Calculated properties

Crystal	Symmetry	Case	Method	Remark	DOS near E_F (about ±0.4 eV) [states/eV per atom]
Mg3Ag4In	R-3m	Cu substituting for Ag (14-fold site), 1 in 16	DFT (PBE)	-	0.254
Ge3Si3C2	P3m1	neutral antisite silicon on the germanium sublattice (SiGe) (next to 1 Ge and 3 Si), 32-atom cell	GFN1-xTB (tight binding)	-	0.194
CdMg4SeTe4	R-3m	neutral lithium interstitial defect (Li(i)), 30-atom cell	DFT-LDA	-	0.070
NbW2GeSi5	Cm	-	DFT (PBEsol)	-	0.238
MoSi2-type HfPd2	-	-	r2SCAN meta-GGA	-	0.499
CaCu2O3	Pmmn	lithium on the copper site (LiCu), 1 in 8	PBE+D3(BJ)	-	0.264
SiSn	Cm	neutral vacancy on the tin sublattice (VSn) (site 2 of 5), 30-atom cell	AM05	-	0.235
NbWO4	P-6m2	-	DFT-LDA	doubtful	0.324
Cu2ZrPd	P4/mmm	-	r2SCAN meta-GGA	-	0.743
NbMoS4	Pmma	-	rSCAN	doubtful	0.430
LiCdGa2	P2/m	-	DFT (PBE)	-	0.321
WSiC2	P3m1	antimony on the tungsten site (SbW) (site 1 of 2), 1 in 8	DFT (PBE)	-	0.296
Ti2MoWH2	Cm	neutral antisite tungsten on the molybdenum sublattice (WMo), 24-atom cell	r2SCAN meta-GGA	-	0.570
La2TiMoN4	P-6m2	C substituting for N (next to 3 La, 1 N and 3 Ti), 1 in 16	DFT (PBEsol)	-	0.232
B4N3As	Pmm2	Zn substituting for B (next to 3 N), 1 in 16	DFT (PBEsol)	-	0.036
Ta4GeC3	P-43m	neutral Ge vacancy, 64-atom cell	r2SCAN meta-GGA	-	0.420
hexagonal close-packed zinc	-	neutral vacancy (VZn), 36-atom cell	DFT (PBE)	-	0.221
CSi5	C2/m	-	vdW-DF-cx	-	0.077
IrPtNiAl3	P4mm	-	DFT (PBEsol)	-	0.333
Ba4ScSbTa2O12	P4/mmm	-	DFT (PBEsol)	-	0.131
LaZn3PbSi	P6_3/mmc	-	r2SCAN meta-GGA	doubtful	0.423
Zr2Ti2Mg3Cd	I4mm	-	DFT (PBEsol)	-	0.754
tetragonal WSi2	I4/mmm	neutral Si-on-W antisite, 27-atom cell	DFT-LDA	-	0.229
η-MgZn2	P63/mmc	Pb substituting for Mg, 1 in 12	DFT (PBEsol)	-	0.274